{"compound": "Mg2Pb", "space_group": "Fm-3m", "system": "+1.5% biaxial strain in the (001) plane, other dimensions held", "method": "EAM (force field)", "lowest optical phonon at the zone centre (negative if imaginary) [cm⁻¹]": 144.4}
{"compound": "rhombohedral manganese zinc oxide (MnZnO₃)", "space_group": "R32", "method": "DFT-PBEsol", "remark": "doubtful", "hole mass (harmonic mean over directions) [m_e]": 3.852}
{"compound": "InCu7O4", "space_group": "C2/m", "system": "-1% biaxial strain in the (001) plane", "method": "DFT-r2SCAN", "longest distance from Cu to its first shell of neighbours [Å]": 1.850}
{"compound": "trigonal Co₆Pd intermetallic", "space_group": "P3̄m1", "method": "PET-OMat-S (machine-learned potential)", "bulk modulus [GPa]": 171}
{"compound": "hexagonal zirconium hafnium nitride (ZrHfN₂)", "space_group": "P6̄m2", "method": "MACE-MPA-0 (machine-learned potential)", "lowest optical phonon at the zone centre (negative if imaginary) [cm⁻¹]": 149.3}
{"compound": "monoclinic Al₆P₃AsSb₂", "space_group": "Pm", "system": "same cell size and shape as Ga₆P₃AsSb₂", "method": "DFT-PBEsol", "computed smallest direct gap [eV]": 0.530}
{"compound": "monoclinic AlPtCu₂ intermetallic", "space_group": "P2/m", "method": "EAM (force field)", "remark": "doubtful: it relaxed to a cell whose proportions differ from the given one's by over 8%", "bulk modulus [GPa]": 126}
{"compound": "orthorhombic NaH₂OCl", "space_group": "Cmcm", "system": "under an applied pressure of 4.5 GPa", "method": "DFT-r2SCAN", "computed band gap [eV]": 6.38}
{"compound": "trigonal Ga₄TeSe₃", "space_group": "P3m1", "system": "[0001] axis strained by +1%, remaining dimensions unchanged", "method": "DFT-PBEsol", "computed band gap [eV]": 0.42}
{"compound": "monoclinic SnGeTe₂", "space_group": "Pm", "system": "+3% biaxial (001) strain at constant perpendicular cell length", "method": "DFT-PBE", "mean distance to the nearest neighbour [Å]": 2.913, "shortest distance from Ge to its first shell of neighbours [Å]": 2.843, "longest distance from Ge to its first shell of neighbours [Å]": 2.899}
{"compound": "NiAs-type SnCu", "system": "under an applied pressure of 6 GPa", "method": "DFT-PBEsol", "lattice constant a [Å]": 4.040, "lattice constant c [Å]": 4.895, "density [g/cm³]": 8.747, "mean distance to the nearest neighbour [Å]": 2.541, "shortest distance from Sn to its first shell of neighbours [Å]": 2.634, "longest distance from Sn to its first shell of neighbours [Å]": 2.634, "experiment": "SnCu (NiAs type, P63/mmc) at ambient pressure: a = 4.198, c = 5.096 Å"}
{"compound": "tetragonal CsSnClI₂", "space_group": "P4/mmm", "system": "under an applied pressure of 2 GPa", "method": "DFT-PBE", "change in volume [%]": -8.812}
{"compound": "diamond cubic Si", "space_group": "Fd-3m", "method": "GW (G0W0@PBE)", "computed band gap [eV]": 1.15, "experiment": "band gap 1.14 eV (diamond, 298 K)"}
{"compound": "K3BaSe2Cl", "space_group": "P4/mmm", "method": "rev-vdW-DF2", "elastic constant C33 [GPa]": 56.27, "elastic constant C44 [GPa]": 5.59, "Poisson's ratio (Hill average)": 0.268, "longitudinal speed of sound in a polycrystal [km/s]": 3.625, "transverse speed of sound in a polycrystal [km/s]": 2.042, "elastic Debye temperature [K]": 198.4}
{"compound": "trigonal Ti₂Re₂SSe₇", "space_group": "P3m1", "method": "rev-vdW-DF2", "formation energy [eV per atom]": -0.63}
{"compound": "orthorhombic dysprosium lanthanum nickel carbide (DyLaNi₂C₄)", "space_group": "Amm2", "method": "DFT-PBEsol", "volume [Å³ per atom]": 12.6}
{"compound": "Sn2GeSiO8", "space_group": "Cmmm", "method": "DFT (LDA)", "remark": "doubtful: it includes the strain energy of another functional's geometry", "formation energy [eV per atom]": -2.13}
{"compound": "IrCS4", "space_group": "P21/c", "system": "-1.5% uniaxial strain along [100]", "method": "DFT-PBEsol", "lattice constant a [Å]": 6.833, "lattice constant b [Å]": 5.677, "lattice constant c [Å]": 5.718, "density [g/cm³]": 5.304, "mean distance to the nearest neighbour [Å]": 1.896, "shortest distance from C to its first shell of neighbours [Å]": 1.570}
{"compound": "Ba2Mn3As2O2", "space_group": "I-4m2", "system": "-3% uniaxial strain along [110], other dimensions held", "method": "DFT-HSE06", "largest spin moment on one atom [μB]": 3.918}
{"compound": "α-Si3N4", "space_group": "P31c", "system": "-2% biaxial strain in the (0001) plane", "method": "DFT-PBEsol", "lattice constant a [Å]": 7.639, "lattice constant c [Å]": 5.722, "density [g/cm³]": 3.223, "mean distance to the nearest neighbour [Å]": 1.723, "shortest distance from Si to its first shell of neighbours [Å]": 1.715, "longest distance from Si to its first shell of neighbours [Å]": 1.748, "experiment": "unstrained Si3N4 (α, P31c): a = 7.76, c = 5.64 Å (powder, X-ray and electron diffraction), density 3.19 g/cm³ (powder, X-ray density, X-ray diffraction)"}
{"compound": "tetragonal Cd₂SSe", "space_group": "P4/mmm", "method": "DFT-PBE", "density [g/cm³]": 6.248, "mean distance to the nearest neighbour [Å]": 2.815, "lattice constant a [Å]": 3.981, "lattice constant c [Å]": 5.631, "mean distance from the Cd site to its 6 nearest neighbours [Å]": 2.815}
{"compound": "trigonal scandium gallium aluminum nitride (Sc₃Ga₂AlN₆)", "space_group": "P3m1", "method": "DFT-HSE06", "computed smallest direct gap [eV]": 3.719}
{"compound": "monoclinic SnGeO₄", "space_group": "C2/m", "system": "same cell size and shape as SnSiO₄", "method": "DFT-PBE", "remark": "doubtful", "hole mass (harmonic mean over directions) [m_e]": 2.642}
{"compound": "elpasolite cesium sodium lanthanum chloride", "space_group": "Fm3̄m", "method": "DFT-PBEsol", "shear modulus (Hill average) [GPa]": 9.65, "Young's modulus (Hill average) [GPa]": 24.88, "elastic constant C11 [GPa]": 41.36, "elastic constant C12 [GPa]": 8.77, "elastic constant C44 [GPa]": 6.70, "Poisson's ratio (Hill average)": 0.289}
{"compound": "SrGeO3", "space_group": "R32", "system": "at 5 GPa", "method": "DFT (LDA)", "electron effective mass [electron masses]": 0.34}
{"compound": "nickel (Ni)", "system": "+2.25% shear, axes [110] and [001]", "method": "ADP (force field)", "energy relative to the unstrained cell [meV/atom]": 2.233, "shear stress [GPa]": 2.915}
{"compound": "tetragonal lanthanum indium tin silicide (La₄InSnSi₄)", "space_group": "P4/m", "system": "under an applied pressure of 6 GPa", "method": "DFT-r2SCAN", "volume [Å³ per atom]": 23.6}
{"compound": "hexagonal cobalt platinum vanadium germanide (Co₂Pt₂VGe)", "space_group": "P6̄m2", "method": "MACE-MPA-0 (machine-learned potential)", "formation energy [eV per atom]": -0.16}
{"compound": "tetragonal hafnium zirconium niobium oxide (HfZr₂NbO₈)", "space_group": "P4̄m2", "method": "LDA (VWN)", "remark": "doubtful", "density of states within about 0.4 eV of the Fermi level [states/eV per atom]": 0.254}
{"compound": "MoAs", "space_group": "I41md", "system": "+0.5% biaxial strain in the (001) plane", "method": "DFT-PBEsol", "strain normal to the (001) plane [%]": -0.561}
{"compound": "orthorhombic gold sulfide (Au₈S)", "space_group": "Immm", "method": "TPSS", "density of states within about 0.2 eV of the Fermi level [states/eV per atom]": 0.318}
{"compound": "Sc2GeSnO7", "space_group": "Cm", "method": "HSE03", "computed band gap [eV]": 5.06}